Simulation summary

Calculations on Ru3AuAlB7 in Pm (+2% biaxial strain in the (001) plane) with GGA-PBEsol yield a lattice constant a of 4.109 Å, a lattice constant b of 2.973 Å, a lattice constant c of 10.05 Å, a density of 8.184 g/cm³, a mean distance to the nearest neighbour of 1.987 Å and a shortest distance from B to its first shell of neighbours of 1.763 Å.
With r²SCAN, we obtain for Co2InSb in P2_1, no. 4 (uniaxial [001] strain of +0.75%) a lattice constant a of 4.952 Å, a lattice constant b of 4.937 Å, a lattice constant c of 5.055 Å, a density of 9.545 g/cm³, a mean distance to the nearest neighbour of 2.524 Å and a shortest distance from Co to its first shell of neighbours of 2.494 Å.